{"formula": "a-HfO₂ with 6.7 F/nm²", "case": "reaction Hf* + F* + HNMe2(g) → Hf(NMe2)* + HF(g) at a top Hf atom (originally bonded to 5 F and 1 O), surface unit cell of 1.19 nm²", "xc": "RPBE//r2SCAN+rVV10", "remark": "not checked against measurements; one patch of a glass that a learned potential made; the surface is metastable, as it has a lower form", "ligand uptake energy (negative = exothermic) [eV]": 1.36}
{"formula": "surface-fluorinated α-Al₂O₃(0001), 10.2 F nm⁻²", "case": "reaction Al(OCH3)2* + F* + Si(CH3)3(OCH3)(g) → Al(OCH3)3* + SiF(CH3)3(g) at a top Al atom (originally bonded to 3 F and 3 O), on a reconstructed surface, cell area 1.37 nm²", "xc": "RPBE//r2SCAN+rVV10", "remark": "not checked against measurements; the starting site has a lower form; the surface has many rebuilt forms, and lower ones may exist", "ligand uptake energy (negative = exothermic) [eV]": -0.25}